DFT results

| Formula | Space group | Functional | Remark | Result |
|---|---|---|---|---|
| TiBa₂OF₆ | Cc | r2SCAN | signs depend on the cell's orientation | linear electro-optic coefficient r42 2.28 pm/V; linear electro-optic coefficient r23 2.20 pm/V; linear electro-optic coefficient r21 -2.00 pm/V; linear electro-optic coefficient r62 -1.63 pm/V |
| Li2In2GeS6 | Cc | r2SCAN | signs depend on the cell's orientation | linear electro-optic coefficient r42 -0.51 pm/V; linear electro-optic coefficient r21 0.34 pm/V; linear electro-optic coefficient r62 -0.27 pm/V; linear electro-optic coefficient r13 -0.03 pm/V |
| Zn2SiO4 | I-42d | r2SCAN | signs depend on the cell's orientation | linear electro-optic coefficient r63 -0.18 pm/V; linear electro-optic coefficient r41 -0.01 pm/V |
| SnAg₂BaSe₂S₂ | C2 | r2SCAN and r2SCAN+rVV10 | signs depend on the cell's orientation | linear electro-optic coefficient r43 -4.23 pm/V; linear electro-optic coefficient r32 -4.16 pm/V; linear electro-optic coefficient r12 3.50 pm/V; linear electro-optic coefficient r61 3.32 pm/V; linear electro-optic coefficient r63 -1.03 pm/V; linear electro-optic coefficient r41 0.93 pm/V |
| BiLaO₃ | R3c | r2SCAN | signs depend on the cell's orientation | linear electro-optic coefficient r33 -9.51 pm/V; linear electro-optic coefficient r13 -6.97 pm/V; linear electro-optic coefficient r51 -6.96 pm/V; linear electro-optic coefficient r22 -3.87 pm/V |
| liberite (BeLi₂SiO₄) | - | r2SCAN | signs depend on the cell's orientation | linear electro-optic coefficient r23 0.10 pm/V; linear electro-optic coefficient r13 -0.10 pm/V; linear electro-optic coefficient r42 0.09 pm/V; linear electro-optic coefficient r33 -0.02 pm/V |
| Al2O3 | Pna21 | r2SCAN | signs depend on the cell's orientation | linear electro-optic coefficient r33 0.33 pm/V; linear electro-optic coefficient r23 0.19 pm/V; linear electro-optic coefficient r13 -0.12 pm/V; linear electro-optic coefficient r51 0.01 pm/V; linear electro-optic coefficient r42 0.00 pm/V |
| BeP₂ | P4₁2₁2 | r2SCAN | signs depend on the cell's orientation | linear electro-optic coefficient r41 -0.04 pm/V |
| LaCaAsTe | R3m | r2SCAN and r2SCAN+rVV10 | signs depend on the cell's orientation | linear electro-optic coefficient r13 -1.29 pm/V; linear electro-optic coefficient r51 -1.26 pm/V; linear electro-optic coefficient r33 -0.99 pm/V; linear electro-optic coefficient r22 0.08 pm/V |
| La₂SrSe₄ | I4̄2d | r2SCAN and r2SCAN+rVV10 | signs depend on the cell's orientation | linear electro-optic coefficient r41 -1.05 pm/V; linear electro-optic coefficient r63 -0.46 pm/V |
| La₄O₄S₃ | Amm2 | r2SCAN | signs depend on the cell's orientation | linear electro-optic coefficient r13 2.24 pm/V; linear electro-optic coefficient r33 1.57 pm/V; linear electro-optic coefficient r51 0.89 pm/V; linear electro-optic coefficient r23 -0.30 pm/V; linear electro-optic coefficient r42 -0.12 pm/V |
| MgBaF₄ | Cmc2₁ | r2SCAN | signs depend on the cell's orientation | linear electro-optic coefficient r33 -0.93 pm/V; linear electro-optic coefficient r42 0.71 pm/V; linear electro-optic coefficient r13 -0.56 pm/V; linear electro-optic coefficient r51 0.26 pm/V; linear electro-optic coefficient r23 -0.26 pm/V |
| ordered AgAlTe₁.₅Se₀.₅ | C2 | r2SCAN and r2SCAN+rVV10 | signs depend on the cell's orientation | linear electro-optic coefficient r41 -1.88 pm/V; linear electro-optic coefficient r22 -0.67 pm/V |
| Zn₂GeS₄ | I4̄2m | r2SCAN | signs depend on the cell's orientation | linear electro-optic coefficient r41 -2.99 pm/V; linear electro-optic coefficient r63 -2.81 pm/V |
| Sc₂CuAgO₄ | P6̄m2 | r2SCAN | signs depend on the cell's orientation | linear electro-optic coefficient r22 0.18 pm/V |
| PtZrGe | F4̄3m | r2SCAN | signs depend on the cell's orientation | linear electro-optic coefficient r41 1.07 pm/V |